Ti4TaRu3Cu2 (11-20) surface (space group R3m, No. 160), 8.7 Å film by DFT (r2SCAN) -> mean nearest-neighbour (NN) spacing 2.564 Å, slab thickness d between the centres of the outermost atoms 6.671 Å, shortest interatomic distance d_min 2.445 Å
NbV2Cr21 (space group C2/m, No. 12) by MACE-MPA-0 (machine-learned potential) -> speed of sound (shear waves, polycrystal) 3.863 km/s, θD^el 557.0 K
Cu3Si (space group Pm-3m, No. 221) by DFT (PBEsol) -> formation energy per atom -0.09 eV/atom [lab value: Cu3Si (phase not stated): formation enthalpy -13.6 kJ/mol]
SrLa5In4 (space group P4/mmm), (110) surface, 11.0 Å film by DFT (r2SCAN) -> surface energy per unit area 0.71 J m⁻²